Calculated properties

Within GGA-PBEsol, the (010) surface of LaAu3As2 (P-1) (14.1 Å film) is found to have an electron work function of 4.39 eV.

Ru substituting for Al in delafossite CuAlO2 (R-3m) (1 in 7) was studied in HSE, where its theoretical widest DOS gap near the Fermi level EF equals 2.154 eV, its theoretical energy separation between the highest filled and lowest empty states equals 2.154 eV, its net spin magnetization integrated over the cell equals 1 μ_B and its largest single-site spin moment (m_max) equals 0.732 μ_B.

Within DFT-LDA, the (010) surface of ZrNbNiP (P21/m) (7.1 Å film) is found to have a density of states within about 0.2 eV of the Fermi energy of 1.020 states/eV per atom.

Neutral Sb_i in CaScSb (P4/nmm) (24-atom cell, from the pure elements) was studied in GAM (remark: doubtful: it includes the strain energy of another functional's geometry), where its formation energy equals 3.05 eV.